r2SCAN gives Si on the B site (Si_B) (site 2 of 2) in monoclinic Ca₄LuB₃O₁₀ (Cm, No. 8) (on 1 of 6 sublattice sites) a computed width of the largest electronic gap close to EF of 3.413 eV and a computed energy gap between occupied and unoccupied states of 1.248 eV. r2SCAN+rVV10 gives a rhombohedral NiCuAl₂(112̄0) slab (R3m, No. 160) (6.8-Å-thick slab) a vacuum work function of 4.32 eV. vdW-DF3-opt1 predicts that a rhombohedral SrZn₂In(112̄0) slab (R3m, No. 160) (6.6-Å-thick slab) (remark: doubtful) has a density of states within about 0.2 eV of the Fermi energy of 0.542 states/eV per atom. r2SCAN predicts that orthorhombic InAl₅P₆ (C222, No. 21) has a lattice parameter a of 5.543 Å, a b lattice parameter of 16.60 Å and a c lattice constant of 5.543 Å. r2SCAN+SOC gives rhombohedral Ta₅Mo₂ (R3̄m, No. 166) a density of states within about 0.2 eV of the Fermi energy of 0.935 states/eV per atom. r2SCAN+SOC gives neutral antisite In on the Sr sublattice (In_Sr) in orthorhombic SrAgIn₂ (Cmcm, No. 63) (supercell of 32 atoms) a density of states within about 0.4 eV of the Fermi energy of 0.370 states/eV per atom. r2SCAN+D3(BJ) gives melilite-type Ba₂MgGe₂O₇ (remark: doubtful: it includes the strain energy of another functional's geometry) an E_form of -2.64 eV/atom. HISS gives As on the In site (As_In) in TiAl3-type Pd₃In (I4/mmm, No. 139) (on 1 of 8 sublattice sites) a density of states within about 0.4 eV of the Fermi energy of 0.246 states/eV per atom. SevenNet-0 (machine-learned potential) gives monoclinic Zn₄S₃Te (Cm, No. 8) a mean atomic volume of 22.4 Å³/atom. MACE-MPA-0 (machine-learned potential) gives Au on the Ag site (Au_Ag) (site 2 of 3) in tetragonal Ca₄MgAg₃ (P4/mmm, No. 123) (on 1 of 12 sublattice sites) a ΔE_sub of -0.88 eV. HISS predicts that a tetragonal Zr₂TaGe₂(100) slab (P4/mbm, No. 127) (10.4-Å-thick slab) (remark: doubtful: it includes the strain energy of another functional's geometry) has an E_surf of 2.69 J/m2. PET-OMat-S (machine-learned potential) gives Pd6Au5In (Immm) (remark: without LO-TO splitting) a highest Γ-point phonon frequency of 178 cm^-1. MACE-MPA-0+D3(BJ) (machine-learned potential) predicts that Se on the O site (Se_O) (site 2 of 4) in orthorhombic BiIO₄ (Pca2₁, No. 29) (on 1 of 16 sublattice sites) has a ΔE_sub of 2.90 eV. r2SCAN+D3(BJ) gives Ge on the Ta site (Ge_Ta) in M-yttrium tantalate (on 1 of 4 sublattice sites) (remark: doubtful: it includes the strain energy of another functional's geometry) a ΔE_sub of 6.94 eV. r2SCAN gives neutral antisite Au on the Ti sublattice (Au_Ti) in tetragonal TiAu₄Zn₃ (P4/mmm, No. 123) (supercell of 32 atoms) an average displacement of first-nearest-neighbor atoms away from the defect site of 0.089 Å and a maximum change in position of a host atom of 0.092 Å. r2SCAN+rVV10 gives orthorhombic TaIrSi (Pnma, No. 62) a density of states within about 0.4 eV of the Fermi energy of 0.263 states/eV per atom. HSE06 predicts that orthorhombic Ag₂PO₄ (Fddd, No. 70) (remark: doubtful: it includes the strain energy of another functional's geometry) has an E_form of -1.16 eV/atom. PBEsol gives the (100) surface of IrPt4Pd3 (I4/mmm) (7.8 Å film) a vacuum work function of 5.50 eV. r2SCAN+SOC predicts that Nb on the Ta site (Nb_Ta) (site 2 of 2) in trigonal TaWC (P3̄m1, No. 164) (dopant: Nb, 25%) has a density of states within about 0.4 eV of the Fermi energy of 0.340 states/eV per atom. r2SCAN predicts that Se on the Br site (Se_Br) in cubic Cs₂MoBr₆ (Fm3̄m, No. 225) (on 1 of 24 sublattice sites) has a lattice parameter a of 10.84 Å, a mean nearest-neighbor distance dNN of the dopant site of 2.255 Å and a ΔV/V (per-atom volumes) of 0.564 %. HSE06+D3(BJ) gives a sheet of Zr3TaSe8 (C2/m) (1 layer) a computed E_gap of 0.00 eV. HSE06 gives orthorhombic Ca₂MgS₃ (Immm, No. 71) a lattice parameter a of 3.898 Å, a b lattice parameter of 5.593 Å, a c lattice constant of 11.72 Å, a ρ of 2.609 g/cm3, an average distance from each atom to its closest neighbor of 2.712 Å and a minimum atomic pair distance r_min of 2.660 Å. r2SCAN gives a (010)-oriented film of Sr₃PdCu (with a thickness of about 8 Å, orientation given in the ordered crystal's own axes) a density of states within about 0.2 eV of the Fermi energy of 0.595 states/eV per atom. HSE12s gives monoclinic Sc₆SnGeS₄ (C2/m, No. 12) a density of states within about 0.4 eV of the Fermi energy of 0.414 states/eV per atom. HSE06 predicts that the (010) surface of LaRhSi2 (P21/m) (8.2 Å film) has a vacuum work function of 3.66 eV. r2SCAN gives tetragonal InGaN₂ (P4̄m2, No. 115) a lattice parameter a of 3.342 Å and a c lattice constant of 9.569 Å. HSE06 predicts that an orthorhombic TiSn₂(010) slab (Fddd, No. 70) (9.7-Å-thick slab) has a vacuum work function of 3.95 eV. HSE12 gives vanadium on the Mo site (next to 2 Mo and 6 Ta) in tetragonal Ta₃Mo₅ (P4/mmm, No. 123) (on 1 of 20 sublattice sites) a density of states within about 0.4 eV of the Fermi energy of 0.480 states/eV per atom. r2SCAN predicts that the (100) surface of Ag4Al5 (P-1) (16.1 Å film) has an E_surf of 1.00 J/m2. r2SCAN predicts that a tetragonal La₂IrRhB₂N₂(001) slab (P4̄m2, No. 115) (22.5-Å-thick slab) has an E_surf of 1.03 J/m2. r2SCAN gives a neutral missing Ge atom (v_Ge) (next to 2 Ge, 4 Ir and 2 Ni) in orthorhombic IrNiGe₂ (Pmc2₁, No. 26) (supercell of 32 atoms) an average displacement of first-nearest-neighbor atoms away from the defect site of -0.036 Å and a maximum change in position of a host atom of 0.132 Å. PBEsol gives Ru on the Os site (Ru_Os) in monoclinic OsSbTe (P2₁/c, No. 14) (on 1 of 16 sublattice sites) a computed width of the largest electronic gap close to EF of 0.911 eV and a computed energy gap between occupied and unoccupied states of 0.911 eV.